DFT results

Task: estimate the DFT-r2SCAN result for TiVSi2 [Pmm2, No. 25].
Answer: formation energy -0.4 eV/atom

Q: What does DFT-PBE give for rutile TiO2 (biaxially strained by +2.4% in the (001) plane)?
A: The energy relative to the unstrained cell is 11.89 meV/atom and the mean in-plane stress, positive in tension is 7.180 GPa.